4H-silicon carbide, ($\mathrm{O_{C}}$–$\mathrm{V_{Si}}$) defect complex, 4H polytype, charge +1, spin 3/2, on the hexagonal site of C and the quasi-cubic site of Si, about Cs symmetry, nucleus: C with 3 Si at 1.84 to 1.85 Å, with the most spin, mean of 3 alike / PBEsol on HSE06 geometries (remark: a state with opposed spins is lower; not HSE06's ground state) / isotropic ¹³C hyperfine coupling constant: 27.3 MHz / anisotropic ¹³C HFC A$_{aniso}$ (A∥ = A$_{iso}$ + 2A_aniso): 18.7 MHz / net spin within the atom's Voronoi cell: 0.676 electrons
beta-silicon nitride in P6$_{3}$/m, $\mathrm{C_{Si}}$, charge -1, spin 1/2, about C1 symmetry, nucleus: C with 3 N at 1.44 to 1.46 Å, part of the defect and with the most spin / r2SCAN on HSE06 geometries (remark: this charge is never the stable one; in a test radical the isotropic part was over 25% off the all-electron value) / isotropic ¹³C hyperfine coupling constant: 240 MHz / anisotropic ¹³C HFC A$_{aniso}$ (A∥ = A$_{iso}$ + 2A_aniso): 81.8 MHz
C in Fd-3m, interstitial N, charge 0, spin 1/2, about C2v symmetry, nucleus: C with 1 N at 1.38 Å and 3 C at 1.49 to 1.60 Å, 2.17 Å from the atom with the most spin, mean of 2 alike / DD-PBE0 on HSE06 geometries / isotropic ¹³C hyperfine coupling constant: 58.9 MHz / anisotropic ¹³C HFC A$_{aniso}$ (A∥ = A$_{iso}$ + 2A_aniso): 5.14 MHz / net spin within the atom's Voronoi cell: 0.036 electrons
silicon (Si), ($\mathrm{Ga_{Si}}$–$\mathrm{C_{i}}$) defect complex, charge 0, spin 1/2, about C2v symmetry, nucleus: C with 2 Si at 1.82 Å and 1 Ga at 1.92 Å, part of the defect and with the most spin / DD-PBE0 on HSE06 geometries / isotropic ¹³C hyperfine coupling constant: 49.8 MHz / anisotropic ¹³C HFC A$_{aniso}$ (A∥ = A$_{iso}$ + 2A_aniso): 48.3 MHz / net spin within the atom's Voronoi cell: 0.552 electrons